{"compound": "MgCo5Ga4", "space_group": "P4/mmm", "system": "(110) surface, 8.1 Å film", "method": "HSE", "magnetic moment per atom [μB per atom]": 0.76}
{"compound": "Pb2TaRuO6", "space_group": "R-3", "system": "(11-20) surface, 5.6 Å film", "method": "GGA-PBEsol", "magnetic moment per atom [μB per atom]": 0.10}
{"compound": "ZnMoF6", "space_group": "#148", "system": "(11-20) surface, film thickness 10.4 Å", "method": "r²SCAN", "magnetic moment per atom [μB per atom]": 0.25}
{"compound": "FeNi4Al", "space_group": "C2/m", "system": "(100) surface, 7.6 Å film", "method": "GGA-PBEsol", "magnetic moment per atom [μB per atom]": 0.65}
{"compound": "RuTlTeO6", "space_group": "P312", "system": "(11-20) surface, 5.3 Å film", "method": "r²SCAN", "magnetic moment per atom [μB per atom]": 0.08}
{"compound": "V4Rh5", "space_group": "#139", "system": "(110) surface, film thickness 11.3 Å", "method": "LDA", "magnetic moment per atom [μB per atom]": 0.34}
{"compound": "MoInO4", "space_group": "Cmmm", "system": "(010) surface, 6.8 Å film", "method": "r2SCAN+rVV10", "magnetic moment per atom [μB per atom]": 0.17}
{"compound": "Ba2Ag2CoO2Se2", "space_group": "I4/mmm", "method": "r²SCAN", "magnetic moment per atom [μB per atom]": 0.32}